Within harmonic transition-state theory on RPBE//rev-vdW-DF2, the decomposition of SiH2I2* to SiHI2* + H* over silicon-terminated Mo3Si(110) with preadsorbed iodine (5.9 atoms/nm²) (surface cell area 1.35 nm²) (remark: the layer rearranges into a higher form than its reference, and a lower one may exist; any barrier to entering the layer is left out) is found to have a decadic logarithm of the reactive sticking coefficient at 300 °C in the absence of blocking by the layer of -24.9. the reaction Rh(EtCp)(cod)* → Rh(cyclo[C(CHCH3)CHCHCHCH])(cod)* + H* on Rh(111) precovered with 10.2 H per nm² (1.57 nm² cell, cod: 1,5-cyclooctadiene) was studied in harmonic transition-state theory on r2SCAN+rVV10//rev-vdW-DF2 (remark: the same calculation in rev-vdW-DF2 missed its lab check on clean surfaces' barriers; any barrier to entering the layer is left out; the slab's lower magnetic state isn't used; may be too fast, as any rise to the separated fragments isn't counted), where its decadic logarithm of the reactive sticking coefficient at 300 °C in the absence of blocking by the layer equals 0.0. the surface reaction CH3CH2I_ads → CH2CH2I_ads + H_ads on Mo(110) with 5.3 × 10¹⁴ cm⁻² of preadsorbed I (surface cell area 1.12 nm²) was studied in harmonic transition-state theory on optB88-vdW//rev-vdW-DF2 (remark: the same calculation in rev-vdW-DF2 missed its lab check on clean surfaces' barriers; the barrier may be too high, as the path starts above the reactants' lowest state; any barrier to entering the layer is left out; the saddle is mainly another motion than the bond's breaking; further bonds break past the saddle), where its decadic logarithm of the reactive sticking coefficient at 300 °C in the absence of blocking by the layer equals -1.4. the dissociation of adsorbed AlH(CH3)2 into adsorbed Al(CH3)2 and H on Al/Ir-terminated IrAl(110) at a preadsorbed Ir coverage of 15.6 nm⁻² (surface cell area 1.02 nm²) was studied in harmonic transition-state theory on optB88-vdW//rev-vdW-DF2 (remark: the same calculation in rev-vdW-DF2 missed its lab check on clean surfaces' barriers), where its log10 γ at 300 °C, γ = reaction probability per gas-surface collision equals 0.0. the surface reaction SiH3Cl* → SiH3* + Cl* on CoSi (100), Co/Si-terminated, carrying 8.5 Cl per nm² beforehand (surface cell area 1.17 nm²) was studied in harmonic transition-state theory on rev-vdW-DF2 (remark: this method missed its lab check on clean surfaces' barriers; the saddle has no imaginary mode on a rigid slab; the layer rearranges into a higher form than its reference, and a lower one may exist), where its decadic logarithm of the reactive sticking coefficient at 300 °C in the absence of blocking by the layer equals -31.1. Within harmonic transition-state theory on rev-vdW-DF2, Ti(CH3)Cl3* dissociation to Ti(CH2)Cl3* and H* on CH3-precovered (8.8 nm⁻²), Si-terminated C54-TiSi2(111) (surface cell area 1.36 nm²) (remark: this method missed its lab check on clean surfaces' barriers; the surface itself rearranges; the layer rearranges into a higher form than its reference, and a lower one may exist; may include a further rebuilding of the surface; may be too fast, as any rise to the separated fragments isn't counted) is found to have a decadic logarithm of the reactive sticking coefficient at 300 °C in the absence of blocking by the layer of -20.2. Within harmonic transition-state theory on rev-vdW-DF2, CH3CH2OH* dissociation to CH3CHOH* + H* on PF3/Ru(0001) with 2.9 PF3 species/nm² (surface cell area 1.02 nm²) (remark: this method missed its lab check on clean surfaces' barriers; any barrier to entering the layer is left out) is found to have a decadic logarithm of the reactive sticking coefficient at 300 °C in the absence of blocking by the layer of -0.8. Within harmonic transition-state theory on RPBE//rev-vdW-DF2, SiH4* dissociation to SiH3* + H* on the (10-12) face of Si-terminated NbSi2 carrying 7.8 CH3 per nm² (surface cell area 1.53 nm²) (remark: the surface itself rearranges; the layer rearranges into a higher form than its reference, and a lower one may exist; may include a further rebuilding of the surface; any barrier to entering the layer is left out) is found to have a decadic logarithm of the reactive sticking coefficient at 300 °C in the absence of blocking by the layer of -8.9. the reaction SiH3N(CH3)2* → N(CH3)2* + SiH3* on Si-terminated CoSi2(111) precovered with 3.6 N(CH3)2 per nm² (surface cell area 1.12 nm²) was studied in harmonic transition-state theory on RPBE//rev-vdW-DF2 (remark: the barrier may be too high, as the path starts above the reactants' lowest state; the layer rearranges into a higher form than its reference, and a lower one may exist; the path may rise further; a lower path may have been missed; only an estimate, as no saddle converged; may be too fast, as any rise to the separated fragments isn't counted), where its decadic logarithm of the reactive sticking coefficient at 300 °C in the absence of blocking by the layer equals -30.8. Within harmonic transition-state theory on RPBE//rev-vdW-DF2, Si2H6* dissociation to SiH3SiH2* + H* on the (111) face of Si-terminated NiSi2 carrying 7.8 CO per nm² (surface cell area 1.15 nm²) (remark: the layer has a lower arrangement that the search missed; the surface itself rearranges; counts from the reactant's rearranged layer; the top may be too high, as its layer is in a higher form than the reactant's; the layer is metastable; any barrier to entering the layer is left out; only an estimate, as no saddle converged) is found to have a decadic logarithm of the reactive sticking coefficient at 300 °C in the absence of blocking by the layer of -13.7. Within harmonic transition-state theory on optB88-vdW//rev-vdW-DF2, the reaction NiCp(NO)* → Ni(NO)* + (Cp)* on Ni-terminated δ-Ni2Si(100) (axes b < a < c) precovered with 2.9 N(CH3)2 per nm² (surface cell area 1.05 nm²) (remark: the same calculation in rev-vdW-DF2 missed its lab check on clean surfaces' barriers; the barrier may be too high, as the path starts above the reactants' lowest state; the layer rearranges into a higher form than its reference, and a lower one may exist; a lower path, on which other bonds change too, may exist; may be too fast, as any rise to the separated fragments isn't counted) is found to have a decadic logarithm of the reactive sticking coefficient at 300 °C in the absence of blocking by the layer of 0.0. the bond scission step Al(CH3)Cl2* → Al(CH3)Cl* + Cl* on the Al/Co-terminated (110) facet of CoAl decorated with Al adatoms at 13.2 nm⁻² (surface cell area 0.91 nm²) was studied in harmonic transition-state theory on RPBE//rev-vdW-DF2 (remark: the saddle has no imaginary mode on a rigid slab; may be too fast, as any rise to the separated fragments isn't counted; a reactant or product has no intact minimum; further bonds break past the saddle), where its log10 γ at 300 °C, γ = reaction probability per gas-surface collision equals 0.0. Within harmonic transition-state theory on RPBE//rev-vdW-DF2, the reaction Ir(C2H4)2(acac)* → Ir(CH3C(O)CC(CH3)O)(C2H4)2* + H* on Ir(111) precovered with 7.4 O per nm² (1.61 nm² cell, acac: acetylacetonate) (remark: may be too fast, as any rise to the separated fragments isn't counted) is found to have a decadic logarithm of the reactive sticking coefficient at 300 °C in the absence of blocking by the layer of -33.3. the reaction SiH3Cl* → SiH2Cl* + H* on Si-terminated IrSi(011) (axes b < a < c) precovered with 5.1 F per nm² (surface cell area 1.57 nm²) was studied in harmonic transition-state theory on rev-vdW-DF2 (remark: this method missed its lab check on clean surfaces' barriers; any barrier to entering the layer is left out), where its decadic logarithm of the reactive sticking coefficient at 300 °C in the absence of blocking by the layer equals -0.2. the reaction Cu(P(CH3)3)(Cp)* → Cu(Cp)* + P(CH3)3* on Al-terminated θ-CuAl2(001) precovered with 15.9 Al per nm² (surface cell area 1.83 nm²) was studied in harmonic transition-state theory on rev-vdW-DF2 (remark: this method missed its lab check on clean surfaces' barriers; may be too fast, as any rise to the separated fragments isn't counted), where its log10 γ at 300 °C, γ = reaction probability per gas-surface collision equals 0.0. the reaction CO* → C* + O* on Ni/Si-terminated NiSi(111) precovered with 8.6 CO per nm² (surface cell area 1.16 nm²) was studied in harmonic transition-state theory on rev-vdW-DF2 (remark: this method missed its lab check on clean surfaces' barriers; the barrier may be far too high, as the path may not begin at the reactant's lowest pose; the surface itself rearranges; the layer rearranges into a higher form than its reference, and a lower one may exist), where its decadic logarithm of the reactive sticking coefficient at 300 °C in the absence of blocking by the layer equals -12.2.